Computed values

## amorphous InGaZnO4 with 6.9×10¹⁴ OH/cm², reaction O-AlMe2* + H2O → O-AlMe(OH)* + CH4 (co-reactant's ligand exchange; following O-H* + AlMe3 → O-AlMe2* + CH4; the grafted Al is bonded to one O and one OH of the surface), 1.16 nm² surface cell
HSE06-D3(BJ)//r2SCAN+rVV10 results
remark: r2SCAN+rVV10 missed its lab check on barriers; one patch of a glass that a learned potential made; other bonds change too; the barrier may be largely the molecule's release from another site
E_a (relative to the adsorbed state): 0.91 eV
transition-state energy relative to the separated reactants: 0.14 eV
energy barrier of the reverse surface reaction, from adsorbed products: 0.93 eV

## amorphous WO3 with 4.1 OH per nm² (a model of tungsten's native oxide), HfCl4 adsorbed on a full inhibitor layer of acetic acid (bound by AcOH + OH* → C2H3O2* + H2O; 3.4 per nm²), less one molecule per cell,, 1.46 nm² cell, gas at 10 Pa
transition-state theory on r2SCAN+rVV10 results
remark: not checked against measurements; a structure isn't fully relaxed; one patch of a glass that a learned potential made; with estimated vibrations
common logarithm of the fraction of sites occupied by the intact molecule at equilibrium at 250 °C, disregarding reactions: -0.1

## EI fragmentation CuCl(CO) + e⁻ → [CO]⁺ + CuCl + 2e⁻ (gas phase)
r2SCAN-D4//ωB97X-D3(BJ) results
remark: not checked against measurements
reaction threshold energy from thermochemistry at 0 K: 16.10 eV

## the gas-phase reaction AlCl3(PH3) → AlCl3 + PH3
a collision-limit estimate on CCSD(T)//PBE0-D3(BJ) results
remark: not checked against measurements
log10 of an upper bound on the high-pressure rate constant in s⁻¹ at 200 °C: 9.0
log10 of an upper bound on the high-pressure rate constant in s⁻¹ at 300 °C: 10.4
log10 of an upper bound on the high-pressure rate constant in s⁻¹ at 400 °C: 11.4

## Cu [Fm-3m], unsupported (111) film with a thickness of 0.62 nm, made, 3 layers of atoms, upper face decorated with ordered fluorine adatoms at an areal density of 9 nm⁻²
DFT-r2SCAN results
remark: this method missed its lab check on elements' work functions
(Φ_top + Φ_bottom)/2: 5.77 eV

## the gas-phase ion-pair formation e⁻ + RhH(PF3)3 → RhH(PF3)2⁺ + PF3⁻ + e⁻
r2SCAN-D4//ωB97X-D3(BJ) results
remark: not checked against measurements
reaction threshold energy from thermochemistry at 0 K: 10.04 eV

## R-stacked bilayer WS2 sliding from the AbA BcB to the AbA CaC configuration, under -2% biaxial strain, stacking listed bottom to top, anions in uppercase
r2SCAN+rVV10 results
remark: not checked against measurements
shear DW energy (FK model): 0.989 eV/nm
tensile domain-wall energy per unit length in the FK model: 1.580 eV/nm
tensile domain wall width (Frenkel-Kontorova model): 7.81 nm

## gas-phase reaction LaCl2 → LaCl + Cl
ωB97M(2)//PBE0-D3(BJ) results
remark: not checked against measurements; a ground state's spin is unsure
bond dissociation enthalpy at 298 K: 502.0 kJ/mol